DFT results

gas-phase reaction NiBr → Ni + Br; PBE0-D3(BJ) (remark: a ground state's spin is unsure); bond dissociation enthalpy at 298 K 320.1 kJ/mol; reaction entropy at 298 K and 1 bar 98 J/(mol K)